{"compound": "polar orthorhombic (Pca21) Hf0.5Zr0.5O2 with Gd on 12.5% of the cation sites, Ge on 6.25% of the cation sites and compensating vacancies on 3.12% of the O sites", "system": "stress-free, one quasi-random Hf13Zr13Gd4Ge2O62 cell, single domain, axis 1 the long one and 3 along the polarization as counted from fluorite", "method": "r2SCAN+rVV10", "remark": "not checked against measurements", "C11 [GPa]": 325, "C22 [GPa]": 363, "C33 [GPa]": 359, "C23 [GPa]": 126, "C13 [GPa]": 110, "C12 [GPa]": 135}